DFT results

Q: What does MACE-MPA-0 (machine-learned potential) give for AuInGa<sub>4</sub>Se<sub>8</sub> (space group F-43m)?
A: The elastic tensor component C<sub>11</sub> is 58.89 GPa, the elastic tensor component C<sub>12</sub> is 65.65 GPa and the elastic tensor component C<sub>44</sub> is 29.28 GPa.